Simulation summary

BaCd2C3N6 [C2/m]
functional: DFT (LDA)
remark: doubtful: it includes the strain energy of another functional's geometry
energy of formation: -0.32 eV/atom

ScCuSi [P-62m]
functional: DFT (r2SCAN)
energy of formation: -0.71 eV/atom

KRb3Sr4Bi3As [I4mm]
functional: DFT (PBEsol)
energy of formation: -0.70 eV/atom

Sr8Co3Ru [Pm-3m]
functional: MACE-MPA-0 (machine-learned potential)
energy of formation: 0.49 eV/atom

LiPd2Ni9 [P-3m1]
functional: r2SCAN+rVV10
energy of formation: 0.04 eV/atom

TaIrAu [Imm2]
functional: DFT (LDA)
remark: doubtful: it includes the strain energy of another functional's geometry
energy of formation: -0.36 eV/atom

InGa5AlSb7 [R3m]
functional: PET-OMat-S (machine-learned potential)
energy of formation: -0.13 eV/atom

CaY2AlO [P4/mmm]
functional: SevenNet-0 (machine-learned potential)
energy of formation: -1.40 eV/atom

HfZr3Ga4 [Cm]
functional: hybrid DFT (HSE06)
energy of formation: -0.69 eV/atom

La2AuNi2 [Immm]
functional: DFT (r2SCAN)
energy of formation: -0.47 eV/atom

In2Al2NSb3 [Pmm2]
functional: r2SCAN+SOC
remark: doubtful: it includes the strain energy of another functional's geometry
energy of formation: -0.06 eV/atom

Rb2CaMgF6 [Fm-3m]
functional: SevenNet-l3i5+D3(BJ) (machine-learned potential)
energy of formation: -3.49 eV/atom

Al3N2P [P3m1]
functional: BEEF-vdW
energy of formation: -0.84 eV/atom

Ti2H [C2/m]
functional: hybrid DFT (HSE06)
energy of formation: -0.22 eV/atom

Cs3La3Te5S [Cm]
functional: MACE-MPA-0 (machine-learned potential)
energy of formation: -1.57 eV/atom

HgZn4Se4Te [Imm2]
functional: AM05
remark: doubtful: it includes the strain energy of another functional's geometry
energy of formation: -0.51 eV/atom